{"formula": "Cs2PbCd2Te4", "sg": "C2/m, #12", "xc": "r2SCAN shifted to the HSE06 gap with spin–orbit coupling", "refractive index approximately perpendicular to (001) at a wavelength of 589 nm": 3.09, "RI at 589 nm (vibration direction 3° from a)": 3.26, "n (E ∥ b, λ = 589 nm)": 3.32}
{"formula": "Y3Pd12Ag", "sg": "P4/mmm", "xc": "r2SCAN meta-GGA", "optical dielectric constant (real part, 633 nm)": 7.5, "dielectric loss factor ε″ at 633 nm wavelength": 15}
{"formula": "NiSnS", "sg": "P213, #198", "xc": "r2SCAN meta-GGA", "electric field gradient Vzz at Ni [×10²¹ V/m²]": -1.24, "asymmetry parameter η of the Ni EFG tensor": 0.00, "magnitude of the Ni quadrupole coupling constant [MHz]": 4.85, "highest nuclear quadrupole resonance frequency of nickel [MHz]": 2.43, "electric field gradient Vzz at Sn [×10²¹ V/m²]": 19.0, "asymmetry parameter η of the Sn EFG tensor": 0.00}
{"formula": "Tl3YCl6", "sg": "C2, #5", "xc": "r2SCAN with spin–orbit coupling", "VB spin splitting [meV]": 1, "conduction-band spin splitting Δc [meV]": 6, "linear spin-splitting coefficient of the conduction band [eV Å]": 0.18}
{"formula": "Pt6Zn5Si", "sg": "Immm, #71", "xc": "r2SCAN meta-GGA", "400–700 nm absorption cross section per volume of a sphere in water in the small-particle limit [μm²/μm³]": 19, "700–1350 nm absorption cross section per volume of a sphere in water in the small-particle limit [μm²/μm³]": 5.4}
{"formula": "Na3Ce3PuS8", "sg": "R-3m, #166", "xc": "HSE06 hybrid DFT", "computed minimum direct band gap [eV]": 1.33}
{"formula": "Rb3Y3SnS8", "sg": "R-3m, #166", "xc": "r2SCAN+rVV10", "electron band mass [m0]": 0.38}
{"formula": "Ba2FeO4", "sg": "Pnma, #62", "xc": "r2SCAN+U", "electric field gradient Vzz at Fe [×10²¹ V/m²]": 3.13, "asymmetry parameter η of the Fe EFG tensor": 0.22}